compound & system & method & remark & result \\
\hline
β-Si3N4(10-10) with a mixed termination of 4.5 NH2 nm⁻² and 4.5 NH nm⁻² & etch step (*N)3Si(OH) + H2O(g) → (*N)2Si(OH)2 + *NH (H2O breaking the Si-N back bond, with a neighbouring group of the surface as the proton's relay), cell area 1.32 nm² & transition-state theory on HSE06-D3(BJ)//r2SCAN+rVV10 with a CCSD(T) cluster correction & r2SCAN+rVV10 missed its lab check on barriers & log10 of the reaction rate per free site in s⁻¹ from the gas phase at 1 Torr and 25 °C -39.2; log10 of the reaction rate per free site in s⁻¹ from the gas phase at 1 Torr and 250 °C -21.7; log10 of the reaction rate per free site in s⁻¹ from the gas phase at 1 Torr and 600 °C -12.3; log10 of the rate constant in s⁻¹ for passage from the adsorbed state through the TS at 25 °C -37.8; log10 of the rate constant in s⁻¹ for passage from the adsorbed state through the TS at 250 °C -16.5; log10 of the rate constant in s⁻¹ for passage from the adsorbed state through the TS at 600 °C -5.3 \\
otherwise H-passivated Si(110) surface & reaction C2H2(g) → C2H2* (addition to dangling bonds; one C atom bonds to each site) at two top atoms that face each other across a trough (bare Si and bare Si), 1.25 nm² supercell & transition-state theory on r2SCAN+rVV10 & this method missed its lab check on barriers & log10 of the reaction rate per free site in s⁻¹ from the gas at 1 Torr and 400 °C 4.6; log10 of the reaction rate per free site in s⁻¹ from the gas at 1 Torr and 600 °C 4.6; log10 of the reaction rate per free site in s⁻¹ from the gas at 1 Torr and 800 °C 4.6; log10 of the reaction rate per free site in s⁻¹ from the gas at 1 Torr and 1000 °C 4.6 \\
Ge(100)-2×1 with the dangling bond of every dimer atom saturated by one H & etch step (*Ge)2(*GeH)GeH + N2O(g) → (*Ge)2GeH-O-*GeH + N2(g) (N2O inserting O into the Ge-Ge dimer bond), cell area 1.28 nm² & transition-state theory on RPBE//r2SCAN+rVV10 & r2SCAN+rVV10 missed its lab check on barriers; a lower path may exist & log10 of the reaction rate per free site in s⁻¹ from the gas phase at 1 Torr and 25 °C -28.2; log10 of the reaction rate per free site in s⁻¹ from the gas phase at 1 Torr and 250 °C -14.8; log10 of the reaction rate per free site in s⁻¹ from the gas phase at 1 Torr and 600 °C -7.6 \\
hydroxylated α-cristobalite SiO2(101) (single silanols, 4.9 OH/nm²) & reaction O-SiMe2Cl* + H2O → O-SiMe2(OH)* + HCl (co-reactant's ligand exchange; following O-H* + SiMe2Cl2 → O-SiMe2Cl* + HCl; the grafted Si is bonded to one O of the surface), cell area 1.63 nm² & transition-state theory on HSE06-D3(BJ)//r2SCAN+rVV10 with a CCSD(T) cluster correction & r2SCAN+rVV10 missed its lab check on barriers; a higher saddle may lie on the way & log10 of the reaction rate per free site (s⁻¹) from the gas phase at 1 Torr and 100 °C -6.4; log10 of the reaction rate per free site (s⁻¹) from the gas phase at 1 Torr and 200 °C -4.9; log10 of the reaction rate per free site (s⁻¹) from the gas phase at 1 Torr and 300 °C -3.9; log10 of the reaction rate per free site (s⁻¹) from the gas phase at 1 Torr and 400 °C -3.3; lg(k/s⁻¹) for passage over the barrier from the adsorbed state at 100 °C -4.5; lg(k/s⁻¹) for passage over the barrier from the adsorbed state at 200 °C -1.3 \\
(100)-oriented Si0.5Ge0.5 with a 2×1 surface whose dimer atoms each carry one H & etch step (*Ge)2(*SiH)Ge• + SF6(g) → (*Ge)2(*SiH)GeF + SF5(g) (the dangling bond taking F from SF6), cell area 1.22 nm² & transition-state theory on HSE06-D3(BJ)//r2SCAN+rVV10 with a ωB97M-V cluster correction & r2SCAN+rVV10 missed its lab check on barriers; one random arrangement of the alloy; semilocal DFT tends to lower or remove radicals' barriers & log10 of the reaction rate per free site in s⁻¹ from the gas phase at 1 Torr and 25 °C -7.3; log10 of the reaction rate per free site in s⁻¹ from the gas phase at 1 Torr and 250 °C -2.5; log10 of the reaction rate per free site in s⁻¹ from the gas phase at 1 Torr and 600 °C 0.3; log10 of the rate constant in s⁻¹ for passage from the adsorbed state through the TS at 25 °C -0.4; log10 of the rate constant in s⁻¹ for passage from the adsorbed state through the TS at 250 °C 5.6; log10 of the rate constant in s⁻¹ for passage from the adsorbed state through the TS at 600 °C 8.9 \\
hydroxylated m-HfO2(-111) (2.3 terminal OH nm⁻², 2.3 bridging OH nm⁻²) & reaction CoCp(CO)2 → Co(C5H5)(CO)* + CO (neutral ligand's displacement), 1.31 nm² supercell & transition-state theory on HSE06-D3(BJ)//r2SCAN+rVV10 & not checked against measurements; a spin crossing wasn't calculated; its electronic state is in doubt; the barrier may be largely the molecule's release from another site; the products lie above the transition state & log10 of the reaction rate per free site in s⁻¹ from the gas at 1 Torr and 100 °C -3.0; log10 of the reaction rate per free site in s⁻¹ from the gas at 1 Torr and 200 °C -2.2; log10 of the reaction rate per free site in s⁻¹ from the gas at 1 Torr and 300 °C -1.7; log10 of the reaction rate per free site in s⁻¹ from the gas at 1 Torr and 400 °C -1.3; common logarithm of the rate constant in s⁻¹ for the adsorbed reactant to cross the barrier at 100 °C -2.7; common logarithm of the rate constant in s⁻¹ for the adsorbed reactant to cross the barrier at 200 °C 0.9 \\